Calculated properties

formula; space group; case; theory; remark; DOS within ~0.4 eV of EF [states/eV per atom]
Ni2Hf3Si4; C2/m; As-for-Si substitution (AsSi) (3-fold site), substitution level 1/12; GGA-PBEsol; -; 0.380
Pb2CdSnTe4; P4mm; neutral Cd vacancy, 32-atom cell; AM05; -; 0.433
Sn4Si4C5Ge3; P1; -; GGA-PBEsol; -; 0.112
Bi4InTe7; P-3m1; -; r²SCAN+D3(BJ); -; 0.207
CuPbAsF; P4/nmm; -; GGA-PBEsol; -; 0.321
MoReV2S8; Pmm2; -; HSE; -; 0.204
Ta4WMo5; P4/mmm; -; SG4; -; 0.618
A15 Ti3Ir; Pm-3n; Re substituting for Ti, 1 in 24; r²SCAN; -; 1.143
Ir4NbLa2Ge3; P-4m2; neutral missing La atom (VLa), 30-atom host supercell; r²SCAN+SOC; -; 0.573
Ga4Zn3PdSr2; C222; Pb-for-Ga substitution (PbGa) (site 2 of 3), substitution level 1/12; GGA-PBEsol; -; 0.427
Bi2Sc2K2Se; I4/mmm; neutral missing Sc atom (VSc), 35-atom host supercell; DFT-LDA; doubtful: the cell, or its vacuum, may be too small for this result; 0.320
BiCa2O4; I41/amd; -; r²SCAN; -; 0.347